Q: What does r²SCAN give for C12H28NiP2Se4 (P21/c) (under 3 GPa)?
A: The electron effective mass is 2.33 m_0.

Q: What does HSE give for Sr6SiGeO2 (P4/mmm) (remark: doubtful: the gap is so narrow that the bands may be inverted)?
A: The electron effective mass is 0.05 m_0.

Task: estimate the rev-vdW-DF2 result for SrGaSiH (P3m1).
Answer: electron effective mass 0.27 m_0

Task: estimate the r²SCAN result for Cu3PS4 (I-42m).
Answer: electron effective mass 0.59 m_0

Q: What does rVV10 give for C10H14O4Pt (P-1) (under 3 GPa)?
A: The electron effective mass is 1.96 m_0.

Task: estimate the rev-vdW-DF2 result for In2Ga4TeS3Se2 (Cm) (applied [010]–[001] shear of +4.5%).
Answer: electron effective mass 0.21 m_0

Q: What does r²SCAN give for Na2ScBiSe2S2 (P2/m) (remark: doubtful)?
A: The electron effective mass is 0.80 m_0.

Task: estimate the WC result for Sr2GeO2S2 (C2/m).
Answer: electron effective mass 0.33 m_0

Q: What does HISS+SOC give for CaCd2SSe2 (Imm2)?
A: The electron effective mass is 0.20 m_0.

Q: What does r²SCAN give for La6BiSbO6 (Cm)?
A: The electron effective mass is 0.86 m_0.

Q: What does v2-sregTM give for SOI2 (P21/m)?
A: The electron effective mass is 1.00 m_0.

Q: What does r²SCAN give for SrTiV2O8 (P-3m1)?
A: The electron effective mass is 1.09 m_0.

Q: What does GGA-PBEsol give for ordered Cd0.8Mg0.2S0.2Te0.8 (Cm)?
A: The electron effective mass is 0.09 m_0.

Q: What does r²SCAN give for KAlSnPbO6 (R3)?
A: The electron effective mass is 0.25 m_0.

Task: estimate the HSE result for Rb6OSe2 (P-3m1).
Answer: electron effective mass 0.30 m_0

Q: What does HLE17 give for GaSiO3 (P-31m) (+0.75% shear strain between [1-100] and [0001])?
A: The electron effective mass is 0.42 m_0.

Q: What does HSE06+D3 give for C4H12CuN2O4 (P21/c) (remark: doubtful: two programs disagree under rVV10)?
A: The electron effective mass is 5.15 m_0.

Q: What does vdW-DF give for SnReF6 (R-3) (keeping the PbReF6 lattice)?
A: The electron effective mass is 2.06 m_0.

Task: estimate the GGA-PBEsol result for ordered CdBe2Se1.5Te1.5 (P3m1).
Answer: electron effective mass 0.16 m_0

Q: What does rVV10 give for C6H3I3 (C2/c)?
A: The electron effective mass is 0.75 m_0.

Q: What does GGA-PBEsol give for stannite-type Ag2ZnGeS4?
A: The electron effective mass is 0.11 m_0.

Task: estimate the revTPSS result for Ba2AgSbO6 (I4/m) (uniaxial strain ∥ [001]: +1.2%).
Answer: electron effective mass 2.18 m_0

Task: estimate the r²SCAN result for C5H12Cl2N2Pd (P212121) (under 1.5 GPa) (remark: doubtful).
Answer: electron effective mass 4.69 m_0

Q: What does TASK give for B3 BeSe (biaxially strained by -1% in the (111) plane)?
A: The electron effective mass is 0.33 m_0.

Q: What does r²SCAN+D3(BJ) give for BaAgNaSe2 (Cmme)?
A: The electron effective mass is 0.19 m_0.

Q: What does rev-vdW-DF2 give for HfW2S8 (P-3m1) (remark: doubtful)?
A: The electron effective mass is 0.84 m_0.

Task: estimate the GFN1-xTB (tight binding) result for 15R-SiC (R3m) (+0.8% uniaxial strain along [1-100]) (remark: doubtful).
Answer: electron effective mass 0.56 m_0
When unstrained SiC (15R, R3m) is measured, the electron mass is 1 m_e.

Q: What does GGA-PBEsol give for CaZnSSe (R3m)?
A: The electron effective mass is 0.15 m_0.

Q: What does rev-vdW-DF2 give for CTe2 (P42/mnm)?
A: The electron effective mass is 0.60 m_0.

Task: estimate the GGA-PBEsol result for high quartz (SiO2).
Answer: electron effective mass 0.52 m_0
Experiment gives SiO2 (amorphous) an electron mass of 0.5 m_e (film, tunnelling effective mass, thermally grown thin oxide, Fowler-Nordheim tunnelling).

Task: estimate the mBJ result for NaCaIrH6 (P4/nmm) (biaxially strained by -0.8% in the (001) plane).
Answer: electron effective mass 0.69 m_0

Task: estimate the GGA-PBEsol result for AuAsS4 (C2/c).
Answer: electron effective mass 0.77 m_0